First-principles data

HSE12s gives orthorhombic YTi3 [Cmcm] a density of states within about 0.2 eV of the Fermi level of 0.723 states/eV per atom.